Calculated properties

TaCu$_5$ (P$\bar{6}$2m)
functional: DFT-r2SCAN
lattice constant a: 4.488 Å
lattice constant c: 4.346 Å
density: 10.93 g/cm³
mean distance to the nearest neighbour: 2.576 Å
shortest distance from Ta to its first shell of neighbours: 2.591 Å
longest distance from Ta to its first shell of neighbours: 2.658 Å

TaTcIrIn (P4$_2$/mmc)
functional: DFT-r2SCAN
formation energy: -0.31 eV/atom

CoPd$_5$ (R32), at p = 12 GPa
functional: MS-PBEl
magnetic moment: 0.67 μB/atom

NbMo$_2$Mn$_6$Si$_3$ (C2/m)
functional: DFT-r2SCAN
volume: 12.0 Å³/atom

Pb$_2$CdS$_2$Se (Imm2), +1.5% shear, axes [001] and [100]
functional: DFT-HSE06
calculated band gap: 1.03 eV

K2TeI2Br2 (P42/mnm)
functional: DFT-PBEsol
formation energy: -1.14 eV/atom

Ba3Ti2O3S4 (P63)
functional: r2SCAN+rVV10
remark: doubtful: it includes the strain energy of another functional's geometry
formation energy: -2.67 eV/atom

W2N3 (P63/mmc), at 3 GPa
functional: vdW-DF3-opt1
calculated band gap: 0.00 eV

Hf3Ti2S5Se5 (Cm), -1% biaxial strain in the (010) plane
functional: vdW-DF-cx
remark: doubtful: the gap is so narrow that the bands may be crossed or inverted
calculated smallest direct gap: 0.075 eV

LaTlS$_2$ (R$\bar{3}$m), constrained to the LaTlSe$_2$ lattice
functional: optB88-vdW
bulk modulus: 27 GPa

AuCl$_3$ (gold(III) chloride) (P2$_1$/c)
functional: HSE06+D3(BJ)
electron effective mass: 1.83 m_e

cubic perovskite cesium manganese chloride, (001)-plane biaxial strain: +3%
functional: DFT-HSE06
magnetic moment: 0.00 μB/atom

Hg2SiSe4 (I-42m)
functional: DFT-r2SCAN
volume: 28.3 Å³/atom

LaFeSnN (P4/nmm), FM ordering
functional: DFT-HSE06
magnetic moment: 0.68 μB/atom

Ca$_3$HfTiO$_7$ (I4mm)
functional: SevenNet-l3i5 (machine-learned potential)
volume: 13.3 Å³/atom

CaTi2O4-type magnesium aluminate, biaxially strained by +3.6% in the (001) plane, cell otherwise fixed
functional: DFT-PBEsol
energy relative to the unstrained cell: 31.79 meV/atom
mean in-plane stress, positive in tension: 15.13 GPa

Y$_3$TiO (Pm$\bar{3}$m)
functional: MS-PBEl
formation energy: -1.05 eV/atom

PtPd$_3$Co$_4$ (I4/mmm)
functional: vdW-DF-cx
magnetic moment: 1.10 μB/atom

Pd$_4$Cd$_3$ (R$\bar{3}$)
functional: DFT-HSE06
calculated band gap: 0.00 eV

C$_6$H$_8$B$_2$Se$_4$ (P$\bar{1}$)
functional: rVV10
remark: doubtful
electron effective mass: 2.16 m_e

HoFe3Au2 (P6/mmm, #191), at the lattice parameters of HoFe3Cu2
functional: DFT-r2SCAN
magnetic moment: 1.95 μB/atom

Ca$_6$Al$_2$O (Fm$\bar{3}$m)
functional: HISS
volume: 27.1 Å³/atom

FeGeOS (P4/nmm)
functional: DFT-HSE06
calculated band gap: 0.00 eV

Nb3Mo13 (Amm2)
functional: DFT-r2SCAN
longest distance from Mo to its first shell of neighbours: 2.772 Å